PBEsol gives SrZrPt2Bi2 in R3m, rhombohedral (+2.25% (0001) biaxial strain) a mean atomic volume of 25.6 Å^3/atom.
HSE06@PBE predicts that Cd3SSeTe in Imm2, orthorhombic (+2% (001) biaxial strain) has a computed bandgap of 1.20 eV.
PBEsol gives BaAuInAs2 in P3m1, trigonal (-1.5% strain applied along the [0001] axis) (remark: without LO-TO splitting) a highest-frequency Γ mode without LO–TO splitting of 203 cm-1.
GW (G₀W₀@PBE) gives AlB3N4 in P-6m2 a computed bandgap of 4.70 eV.
rVV10 gives GaB2N2Sb in Cm, monoclinic (pressurized to 8 GPa) a density of electronic states g(E) within roughly 0.2 eV on either side of the Fermi level of 0.260 states/eV per atom.
GFN1-xTB (tight binding) predicts that ordered In0.5Ga0.5P in P3m1, trigonal (+4.5% (0001) biaxial strain, out-of-plane dimension fixed) has a ΔE vs. the undeformed cell of 43.88 meV/atom and an average in-plane stress (σ_xx + σ_yy)/2 (tensile > 0) of 5.853 GPa.
LDA predicts that ScBiO3 in R32, rhombohedral (remark: doubtful: it includes the strain energy of another functional's geometry) has a heat of formation of -2.62 eV atom⁻¹.
In experiments on unstrained ScBO3 (calcite type, R-3c), a = 4.75, c = 15.27 Å and the density is 3.45 g/cm³. PBE gives calcite-type scandium orthoborate (+2.4% (0001) biaxial strain) a unit cell dimension a of 4.906 Å, a c of 15.08 Å, a volumetric mass density of 3.289 g/cm³, a mean nearest-neighbour distance of 1.551 Å, a shortest bond length from B to its first coordination sphere of 1.396 Å and a maximum first-shell bond length around boron of 1.396 Å.
PBEsol predicts that ordered Ga0.25Al0.75N in P1, triclinic (Cm configuration, 42% heteroatomic pairs) has a total-energy difference E − E(ordered Pm) of 0.391 meV/atom.
BLYP gives HfSiC2 in R3m, rhombohedral a mean atomic volume of 13.7 Å^3/atom.
LDA predicts that ordered W0.75Mo0.25S2 in Pmm2, orthorhombic has a hole conductivity effective mass (directional harmonic mean) of 0.664 m_e.
PBEsol gives TiRuO3 in R3c (at 7.5 GPa) (remark: doubtful: the gap is so narrow that the bands may be inverted) a hole conductivity effective mass (directional harmonic mean) of 0.494 m_e.
MACE-MPA-0+D3(BJ) (machine-learned potential) predicts that B3P2As in I-4m2, tetragonal (-1% strain applied along the [100] axis) has a lowest optical phonon frequency at Γ (imaginary shown as negative) of 191.5 cm-1.
PBEsol gives InAlPSb in P3m1 a volumetric mass density of 4.493 g/cm³, a mean nearest-neighbour distance of 2.492 Å, a unit cell dimension a of 4.247 Å, a c of 6.968 Å and an average of the 4 shortest interatomic distances from the P site of 2.532 Å.
When NaCl (Fm-3m) is measured, the band gap is 8.97 eV. PBE0 predicts that rock-salt NaCl in Fm-3m has a computed bandgap of 7.21 eV.
PBE gives GeSi2N4 in Pm, monoclinic (-1.5% (001) biaxial strain) a computed bandgap of 3.97 eV.
PBE predicts that ordered AlSb0.75As0.25 in P-43m, cubic has a heat of formation of -0.22 eV atom⁻¹.
PBE predicts that GaAl2N3 in P-3m1 (+2.4% biaxial strain in the (0001) plane) has a (0001) out-of-plane strain of -0.521 %.
PBEsol gives Li8ZrO6 in R-3, rhombohedral a hole conductivity effective mass (directional harmonic mean) of 1.299 m_e.
MACE-MPA-0 (machine-learned potential) predicts that InGa4AlP6 in R3, rhombohedral (+1% (0001) biaxial strain) has a mean atomic volume of 22.2 Å^3/atom.
rev-vdW-DF2 gives Ag2As2SnS6 in P-3, trigonal (remark: doubtful: it relaxed to a cell whose proportions differ from the given one's by over 8%) a lowest optical phonon frequency at Γ (imaginary shown as negative) of 25.99 cm-1.
r2SCAN predicts that LuLaRu6Si4 in P6/mmm (-3% biaxial strain in the (0001) plane) has a density of electronic states g(E) within roughly 0.4 eV on either side of the Fermi level of 0.772 states/eV per atom and an average in-plane stress (σ_xx + σ_yy)/2 (tensile > 0) of -10.39 GPa.
r2SCAN predicts that TiW in R-3m, rhombohedral has a density of electronic states g(E) within roughly 0.2 eV on either side of the Fermi level of 1.387 states/eV per atom, a mean carrier speed at the Fermi energy of 3.919 10⁵ m/s and an E − E(R3) of 219.4 meV/atom.
PBEsol predicts that B2 AuZn (pressurized to 12 GPa) (remark: without LO-TO splitting) has a highest-frequency Γ mode without LO–TO splitting of 177 cm-1.
rSCAN predicts that MgCd3Cu2O6 in P3m1, trigonal (+0.8% (0001) biaxial strain) has a density of electronic states g(E) within roughly 0.4 eV on either side of the Fermi level of 0.272 states/eV per atom.
PBEsol gives Zr2Mo5CrN8 in P2/m, monoclinic a heat of formation of -0.85 eV atom⁻¹.
PBE gives hexagonal close-packed palladium an elastic stiffness constant C13 of 116.4 GPa, an elastic stiffness constant C33 of 252.8 GPa and an elastic stiffness constant C44 of 29.39 GPa.
GLLB-SC gives Pb2SnTiO6 in R3m (+1.6% uniaxial strain along [0001]) a computed lowest direct band-gap energy E_dir of 4.169 eV.
In the lab, HgGa2S4 (I-4) shows a band gap of 2.84 eV (300 K, same data interpreted as direct gap, unpolarized, optical measurements). GLLB-SC predicts that defect chalcopyrite mercury gallium sulfide has a computed bandgap of 2.79 eV.
PBEsol predicts that NaGdSSe in R3m, rhombohedral (+1.5% (0001) biaxial strain) has a mean atomic volume of 24.4 Å^3/atom.
PBEsol gives PdPtGeSi in Pm, monoclinic (pressurized to 5 GPa) a mean atomic volume of 14.9 Å^3/atom.
SCAN predicts that cubic rubidium triiodoplumbate in Pm-3m, cubic has a computed bandgap of 1.49 eV.